First-principles data

Y₂ZnAl (P4/mmm) / r²SCAN / formation energy -0.5 eV/atom
Sr₃PbTi₂O₉ (P3̄m1), on the lattice of Sr3PbSn2O9 / HSE06+BSE / lowest direct exciton binding energy 0.435 eV / optical reflectance for 589 nm light 18.13 % / index of refraction n for 589 nm light 2.483
ZrTaGaC (P-6m2) / PBEsol / calculated band-gap energy 0.0 eV
Ca₃Hg₂As₄ (C2/m) / PBEsol / atomic volume 23 Å³/atom
Nb5In3 (Cmmm) / PBEsol / mean density of states in a window of roughly ±0.2 eV centred on E_F 0.641 states/eV per atom / G_Hill 58.52 GPa / E_VRH 155.6 GPa / isotropic Poisson ratio (VRH) 0.329 / longitudinal sound speed in the polycrystalline material 5.045 km/s / S-wave velocity of the polycrystalline material 2.546 km/s
Hf4Mn (I4/m) / MACE-MPA-0 (machine-learned potential) / atomic volume 19 Å³/atom
C₁₄H₂₄Sn₂ (C2/m) / M05-2X / calculated min. direct gap 8.439 eV
Mn₃NiAl₄ (Pmmm) / PET-OMat-S (machine-learned potential) (remark: without LO-TO splitting) / highest Γ-point phonon frequency 377 cm-1